{"compound": "trigonal HfSi₂C₃", "space_group": "P3m1", "method": "LDA", "electronic density of states near the Fermi level (within about 0.2 eV) [states/eV per atom]": 0.302}
{"compound": "CaPt5", "space_group": "P6/mmm", "method": "PBE", "electronic density of states near the Fermi level (within about 0.2 eV) [states/eV per atom]": 0.611}
{"compound": "3C-metallic silver", "method": "r2SCAN+SOC", "electronic density of states near the Fermi level (within about 0.2 eV) [states/eV per atom]": 0.259, "Fermi velocity averaged over the Fermi surface [10⁵ m/s]": 14.69}
{"compound": "tetragonal PbCdTe₂", "space_group": "P4/mmm", "method": "WC", "remark": "doubtful", "electronic density of states near the Fermi level (within about 0.2 eV) [states/eV per atom]": 0.233}
{"compound": "AgCuO4", "space_group": "Amm2", "method": "LDA", "electronic density of states near the Fermi level (within about 0.2 eV) [states/eV per atom]": 0.695}
{"compound": "Ta3NbC4", "space_group": "Cmmm", "system": "+3% uniaxial strain along [001]", "method": "PBE", "electronic density of states near the Fermi level (within about 0.2 eV) [states/eV per atom]": 0.333, "uniaxial stress σ (positive in tension) [GPa]": 13.55}
{"compound": "PdPb2", "space_group": "I4/mcm", "system": "at 1.5 GPa", "method": "PBE", "electronic density of states near the Fermi level (within about 0.2 eV) [states/eV per atom]": 0.480}
{"compound": "trigonal Ga₂AlNAs₂", "space_group": "P3m1", "method": "PBE+D3", "electronic density of states near the Fermi level (within about 0.2 eV) [states/eV per atom]": 0.104}
{"compound": "rocksalt chromium(II) telluride", "method": "r²SCAN", "electronic density of states near the Fermi level (within about 0.2 eV) [states/eV per atom]": 0.369, "Fermi velocity averaged over the Fermi surface [10⁵ m/s]": 7.644, "spin polarization around the Fermi energy [%]": 100, "Hill-averaged shear modulus GH [GPa]": 34.07, "E_Hill [GPa]": 87.01, "elastic constant C11 [GPa]": 139.7}
{"compound": "trigonal Cu₂ZnSnO₄", "space_group": "P3̄m1", "method": "PBEsol", "remark": "doubtful", "electronic density of states near the Fermi level (within about 0.2 eV) [states/eV per atom]": 0.455}
{"compound": "monoclinic CaLaLi₄Ge₄", "space_group": "C2/m", "method": "r²SCAN", "electronic density of states near the Fermi level (within about 0.2 eV) [states/eV per atom]": 0.288}
{"compound": "TaWTe₄", "system": "ultrathin sheet, -2% equibiaxial in-plane strain", "method": "PBEsol", "electronic density of states near the Fermi level (within about 0.2 eV) [states/eV per atom]": 0.707, "E(ε) − E(0) [meV atom⁻¹]": 9.715, "average in-plane stress (tensile positive) [N/m]": -2.183}
{"compound": "rhombohedral Ag₂SeTe", "space_group": "R3̄m", "method": "PBEsol", "electronic density of states near the Fermi level (within about 0.2 eV) [states/eV per atom]": 0.467, "Fermi velocity averaged over the Fermi surface [10⁵ m/s]": 8.023}
{"compound": "cubic Pb₂ZrRuO₆", "space_group": "Fm3̄m", "system": "8 GPa", "method": "PBEsol", "electronic density of states near the Fermi level (within about 0.2 eV) [states/eV per atom]": 0.311, "spin polarization around the Fermi energy [%]": -64.03, "maximum atom-resolved spin moment [μB]": 1.002}
{"compound": "orthorhombic Zr₂SiGe", "space_group": "Pmn2₁", "system": "-3% equibiaxial strain in (001)", "method": "r²SCAN", "electronic density of states near the Fermi level (within about 0.2 eV) [states/eV per atom]": 0.244}
{"compound": "tetragonal Ba₂ZrTe₄", "space_group": "I4/mmm", "method": "PBE", "remark": "doubtful", "electronic density of states near the Fermi level (within about 0.2 eV) [states/eV per atom]": 0.112}